Simulation summary

r²SCAN on HSE06 geometries gives a Mg_In-Va_In pair in bixbyite diindium trioxide (space group Ia-3) (net charge -1, electron spin 1/2, host In sites with 6 bonds to O averaging 2.18 Å and 6 averaging 2.19 Å, symmetry close to C1) a net unpaired spin on all indium atoms combined of -0.01 electrons, a net unpaired spin on all magnesium atoms combined of 0.00 electrons and a net unpaired spin on all oxygen atoms combined of 1.01 electrons. DD-PBE0 on HSE06 geometries gives the point defect Va_In in zinc-blende indium monophosphide (spin-1/2 defect with charge -2 in a roughly C_3v configuration) a net unpaired spin on all indium atoms combined of 0.05 electrons and a net unpaired spin on all phosphorus atoms combined of 0.95 electrons.